First-principles data

We ran DFT (PBEsol) on WC-type ZrSe (remark: without LO-TO splitting) and found that its top zone-centre optical mode is 240 cm⁻¹.